According to DFT-r2SCAN, Cs5GdO4 [Pbca] has a volume of 28.9 Å^3/atom.
According to DFT-HSE06, CaCl<sub>6</sub>Cs<sub>2</sub>Mg [Fm-3m, #225] has a computed min. direct gap of 6.84 eV.
At the DFT-r2SCAN level, BrO<sub>3</sub>TiY [C2/m, #12] shows a magnetization M of 0.00 μB/atom.
According to DD-RSH-CAM, with the vacuum from r2SCAN+rVV10, the (110) surface of SbO(PO4) [C2/c] has a DD-RSH-CAM ionization potential of 13.92 eV and an electron affinity (EA) from the DD-RSH-CAM hybrid functional of 6.66 eV.
At the r2SCAN ΔSCF with a full core hole level, a surface of F–Si–NH–Si–Cl dimers strained by +1% shows a ΔBE(Si 2p, right atom) of 1.40 eV.
At the VASP (PBEsol) level, 550 °C-annealed GaP with an InP content of 20% and beryllium doping of 10^17.6 cm⁻³ (growth conditions: 720 °C, anion share 1, 10^−1 bar hydrogen) (remark: in holes, at the solubility limit) shows a log10 of the doping limit per cubic centimeter of 18.81.
At the DFT-r2SCAN level, Ni<sub>2</sub>PbSbTb<sub>2</sub> [P-4m2, #115] shows a crystallographic density D<sub>x</sub> of 9.67 g/cm³, an energy relative to competing phases of 9 meV/atom and a total DOS at the Fermi energy of 0.78 per eV per atom.
According to DFT-PBEsol, interstitial He in TiNb4AlSn2 [I4/mcm] has an E<sub>bind</sub> (single He interstitial) of -2.77 eV, a volume change on inserting one He atom of 5.2 Å^3 and a ΔM<sub>tot</sub> of the cell on adding one He atom of 0.00 μ_B.
At the DFT-r2SCAN level, FOTl [P-43m, #215] shows a formation energy of -1.28 eV atom⁻¹.
At the DFT-r2SCAN level, BiCa<sub>2</sub>I [R-3m, #166] shows a crystallographic density D<sub>x</sub> of 4.80 g/cm³, an energy relative to competing phases of 21 meV/atom and a cohesive energy (E<sub>coh</sub>) of 3.29 eV atom⁻¹.
According to DFT-PBE, SrCu4Sn2 [I4/mcm] has a volume of 19.1 Å^3/atom.
According to r2SCAN+rVV10, CaCdN [P4/nmm, #129] (non-spin-polarized) has a crystallographic density D<sub>x</sub> of 5.33 g/cm³, a cohesive energy (E<sub>coh</sub>) of 3.35 eV atom⁻¹ and a total DOS at the Fermi energy of 0.415 per eV per atom.
At the learned potential, on a structure that it relaxed and DFT didn't level, the Ni2ErGe2(103) surface [I4/mmm] shows a MLIP adsorption energy E<sub>ads</sub> of H at the MLIP-relaxed geometry of -0.03 eV, a MLIP adsorption energy E<sub>ads</sub> of N at the MLIP-relaxed geometry of -0.19 eV and a ΔE<sub>ads</sub>(H*) − ΔE<sub>ads</sub>(N*) (MLFF energies, MLFF-optimised structures) of 0.16 eV.
At the r2SCAN+rVV10 level, double perovskite Cl<sub>6</sub>Cs<sub>2</sub>CuSb shows a crystallographic density D<sub>x</sub> of 4.02 g/cm³, an energy relative to competing phases of 17 meV/atom and a cohesive energy (E<sub>coh</sub>) of 3.20 eV atom⁻¹.
At the DFT-r2SCAN level, Mo2Ga2C [P63/mmc] shows a formation energy of -0.15 eV atom⁻¹.
At the DFT-r2SCAN level, As<sub>2</sub>O<sub>3</sub> [Cc, #9] shows an ε<sub>elec</sub> from r2SCAN of 3.49.